Simulation summary

When CH3O adsorbed on Rh(100) is calculated with rev-vdW-DF2, the shortest bond from adsorbate O to surface Rh is 2.06 Å, the longest C-H bond length within the adsorbate is 1.11 Å and the C-O bond length within the adsorbate is 1.43 Å.